DFT results

formula  symmetry  system  expt.  method  remark  result
2H ε-GaSe  -  Cd substituting for Ga (Cd_{Ga}) (site 1 of 2), on 1 of 16 sublattice sites  -  PBE+D3(BJ)  doubtful: the moment doesn't fit the electron count, so bands are partly filled on this k-mesh  net spin moment of the cell 0.549 μB; largest spin moment on one atom 0.039 μB
HfSSe3Zr  Pm, #6  nanosheet, 2-layer slab  -  PBE+D3(BJ)  -  calculated band gap 0.42 eV
PtCuAl4  R-3m  (11-20) surface, 4.1 Å film  -  optB88-vdW  -  work function 4.70 eV
ordered Sn0.25Si0.75  R3m, #160  (11-20)-oriented surface, H-passivated thin film, t = 8.1 Å  -  HSEsol  -  electron affinity 3.37 eV
Ir3O8Ru  Cmmm, #65  Nb substituting for Ir (Nb_{Ir}) (site 1 of 2), on 1 of 6 sublattice sites  -  GGA-PBE  -  substitution energy -5.42 eV
NbP2V  Imm2, #44  (010)-oriented surface, 8.2 Å thin film  -  GGA-PBE  -  density of states within about 0.2 eV of the Fermi level 0.817 states/eV per atom
4H-CSi  -  (10-10)-oriented surface, H-passivated thin film, t = 10.7 Å  -  GGA-PBE  -  distance between the film's outermost nuclei other than H 9.819 Å; shortest distance between two atoms other than H 1.887 Å
Co3Fe  Pm-3m, #221  (111)-oriented surface, 8.0 Å thin film  -  LDA  -  density of states within about 0.2 eV of the Fermi level 1.057 states/eV per atom; spin polarisation near the Fermi level -69.26 %; largest spin moment on one atom 2.722 μB
LaYO3  P3m1  neutral O vacancy (site 3 of 9), 45-atom cell, from the pure elements  -  SevenNet-0 (machine-learned potential)  -  formation energy 5.16 eV
AlGaO6Te  P-42_1m, #113  (100)-oriented surface, 6.9 Å thin film  -  r²SCAN  -  electron affinity 6.30 eV
MoN2Ta  P6_3/mmc, #194  -  -  GGA-PBE  -  density of states within about 0.2 eV of the Fermi level 0.277 states/eV per atom; shear modulus (Hill average) 239.6 GPa; Young's modulus (Hill average) 581.6 GPa; elastic constant C11 604.4 GPa; elastic constant C12 177.7 GPa; elastic constant C13 182.2 GPa
face-centered cubic Al  -  (111)-oriented surface, 16.2 Å thin film  bulk Al (Fm-3m): band gap = 0 eV (a metal, no gap)  GGA-PBE  -  calculated band gap 0.00 eV